Simulation summary

At the r2SCAN level, Au<sub>2</sub>Pd<sub>3</sub>Sc in Cmmm shows a lightness (L*) of 77, a CIELAB a* of -2, a color parameter b* of 0.00 and a C*<sub>ab</sub> of 2.
At the r2SCAN level, SnPtMg<sub>2</sub>Sr in I4mm shows a lightness (L*) of 80, a CIELAB a* of -4, a color parameter b* of 5 and a C*<sub>ab</sub> of 6.
At the r2SCAN level, Sc<sub>3</sub>SbN<sub>2</sub> in P6<sub>3</sub>/mmc shows a lightness (L*) of 79, a CIELAB a* of 0.00, a color parameter b* of 25 and a C*<sub>ab</sub> of 25.
According to r2SCAN, Ag<sub>2</sub>PtY<sub>3</sub> in P-3m1 has a lightness (L*) of 72, a CIELAB a* of -3, a color parameter b* of 19 and a C*<sub>ab</sub> of 19.
At the r2SCAN level, Zn<sub>7</sub>Pd<sub>4</sub>Ba<sub>3</sub> in C2/m shows a lightness (L*) of 81, a CIELAB a* of -1, a color parameter b* of 10 and a C*<sub>ab</sub> of 10.
According to r2SCAN, Co<sub>2</sub>CaSi in R-3m has a lightness (L*) of 74, a CIELAB a* of 4, a color parameter b* of 2 and a C*<sub>ab</sub> of 5.
At the r2SCAN level, SnAu<sub>3</sub>Sr<sub>2</sub> in Imm2 shows a lightness (L*) of 76, a CIELAB a* of -2, a color parameter b* of 1 and a C*<sub>ab</sub> of 3.
According to r2SCAN, CdAuSr in Pnma has a lightness (L*) of 81, a CIELAB a* of 1, a color parameter b* of 2 and a C*<sub>ab</sub> of 2.
According to r2SCAN, Ta₂CrFe in Cmcm has a lightness (L*) of 81, a CIELAB a* of 0.00, a color parameter b* of 3 and a C*<sub>ab</sub> of 3.
At the r2SCAN+rVV10 level, 4H-NbSe2 in P-6m2 shows a lightness (L*) of 65, a CIELAB a* of -2, a color parameter b* of -6 and a C*<sub>ab</sub> of 6.
At the r2SCAN level, InZnNb<sub>6</sub> in Cmmm shows a lightness (L*) of 82, a CIELAB a* of -1, a color parameter b* of 5 and a C*<sub>ab</sub> of 5.
At the r2SCAN level, Rh<sub>4</sub>MgLa<sub>2</sub>As<sub>3</sub> in P-4m2 shows a lightness (L*) of 74, a CIELAB a* of 1, a color parameter b* of -3 and a C*<sub>ab</sub> of 3.
According to r2SCAN, Sc2NiRh in Fm-3m has a lightness (L*) of 66, a CIELAB a* of 14, a color parameter b* of 7 and a C*<sub>ab</sub> of 15.
According to r2SCAN, RuW<sub>2</sub>Ta<sub>8</sub> in C2/m has a lightness (L*) of 81, a CIELAB a* of 0.00, a color parameter b* of 3 and a C*<sub>ab</sub> of 3.
According to r2SCAN, beta-WB in Cmcm has a lightness (L*) of 82, a CIELAB a* of 3, a color parameter b* of 2 and a C*<sub>ab</sub> of 4.
According to r2SCAN, Pt2CdSi in Pmmn has a lightness (L*) of 77, a CIELAB a* of -1, a color parameter b* of 0.00 and a C*<sub>ab</sub> of 1.
At the r2SCAN level, Ni<sub>4</sub>MgCe in F-43m shows a lightness (L*) of 82, a CIELAB a* of -3, a color parameter b* of 8 and a C*<sub>ab</sub> of 9.
According to r2SCAN, Al<sub>3</sub>PtSc<sub>2</sub> in P6<sub>3</sub>/mmc has a lightness (L*) of 77, a CIELAB a* of 0.00, a color parameter b* of 4 and a C*<sub>ab</sub> of 4.
According to r2SCAN, Ir<sub>2</sub>Rh<sub>4</sub>Sc<sub>2</sub>C in I4/mmm has a lightness (L*) of 79, a CIELAB a* of -3, a color parameter b* of 2 and a C*<sub>ab</sub> of 3.
According to r2SCAN, Sn<sub>2</sub>NiCa in Cmcm has a lightness (L*) of 76, a CIELAB a* of 3, a color parameter b* of -2 and a C*<sub>ab</sub> of 3.
At the r2SCAN level, La12Ni6Sn in Im-3 shows a lightness (L*) of 79, a CIELAB a* of 0.00, a color parameter b* of 3 and a C*<sub>ab</sub> of 3.
According to r2SCAN+rVV10, Th3P4-type Nd<sub>3</sub>Se<sub>4</sub> has a lightness (L*) of 53, a CIELAB a* of 5, a color parameter b* of -15 and a C*<sub>ab</sub> of 16.
At the r2SCAN level, Al<sub>6</sub>Zn<sub>2</sub>Rh in P-62m shows a lightness (L*) of 87, a CIELAB a* of -1, a color parameter b* of -1 and a C*<sub>ab</sub> of 1.
According to r2SCAN, Sc3FeCo2 in P4/mmm has a lightness (L*) of 73, a CIELAB a* of -1, a color parameter b* of -5 and a C*<sub>ab</sub> of 5.